Calculated properties

compound & symmetry & functional & energy relative to the P-4m2 structure [meV/atom] \\
\hline
YNbO4 & P4/nbm & PBEsol & -203.9 \\